compound, symmetry, case, functional, remark, result
MgSiAs2O8, Amm2, +2% uniaxial strain along [010], DFT (PBEsol), -, calculated smallest direct gap 2.026 eV
Sr₂HfTiO₆, "P4/mcc, No. 124", -, rSCAN, doubtful: it includes the strain energy of another functional's geometry, formation energy -3.60 eV per atom